CH2OH* dissociation into CH2* and OH* on Rh(111) by rev-vdW-DF2 (remark: this method missed its lab check) => transition-state energy relative to the adsorbed reactant 0.94 eV
reaction cyclo[CCHCHCHCHCH]* → cyclo[CCCHCHCHCH]* + H* on Si-terminated hexagonal MoSi2(10-11) by r²SCAN+rVV10//rev-vdW-DF2 (remark: the same calculation in rev-vdW-DF2 missed its lab check) => transition-state energy relative to the adsorbed reactant 0.96 eV